First-principles data

tetragonal TiVMnFe [#99], (110)-oriented surface, 8.1 Å thick layer | PBEsol (remark: doubtful) | calculated band gap Eg: 0.0 eV
Ga3Al2As5 [Imm2] | PBEsol+D3(BJ) (remark: doubtful: it includes the strain energy of another functional's geometry) | formation energy: -0.3 eV atom⁻¹
PdSn [Pnma], (100) surface, 6.1 Å film | r2SCAN | surface energy σ: 1.2 J/m²
hexagonal CdS (cadmium(II) sulfide) [#194] | PET-OMAD-S (machine-learned potential) | formation energy: -0.5 eV atom⁻¹ [measured: CdS (α (hexagonal), P63mc): formation enthalpy -162 kJ/mol (298 K)]
CsI, (110) film, about 10 Å thick | PBE | ionization energy: 4.9 eV
TlSe-type thallium indium telluride, (101)-oriented surface, 8.1 Å thick layer | LDA | EA: 4.2 eV
CdSb [Pbca], (100) surface, 12.8 Å film | vdW-DF-cx | surface energy σ: 0.5 J/m²
HfZrN2 [P-6m2], neutral Zr vacancy, 36-atom cell | PBEsol | DOS near EF (about ±0.4 eV): 0.256 states/eV per atom
monoclinic In2S2Te [#5] | PBEsol (remark: doubtful: it includes the strain energy of another functional's geometry) | formation energy: -0.4 eV atom⁻¹
monoclinic HfZr3Si3Ge [#6] | LDA (remark: doubtful: it includes the strain energy of another functional's geometry) | formation energy: -1.0 eV atom⁻¹
monoclinic GaAl3PAs3 [#8], (010)-oriented surface, 8.0 Å thick layer | PBE | mean nearest-neighbor separation: 2.411 angstrom | vertical distance between the film's topmost and bottommost nuclei: 6.623 angstrom | shortest interatomic distance: 2.346 angstrom
Si2N2O (disilicon dinitride oxide), thin (110)-oriented layer, roughly 14 Å in thickness, outermost N sites occupied by P | PBEsol+D3 | EA: 3.8 eV
monoclinic Hf2TiSnO8 [#3] | r2SCAN | highest Γ-point phonon frequency of the simulation cell: 818.7 1/cm
monoclinic ordered In0.8Al0.2As [#8], (010)-oriented surface, 4.3 Å thick layer | PET-OMat-S (machine-learned potential) | surface energy σ: 0.4 J/m²
WC-type tungsten mononitride, (11-20)-oriented surface, 10.0 Å thick layer | r2SCAN | surface energy σ: 1.9 J/m²
trigonal ordered InAs0.5Sb0.5 [#156], neutral In_i, supercell size: 36 atoms, reference: pure elements | PBEsol (remark: doubtful) | defect formation energy: 1.1 eV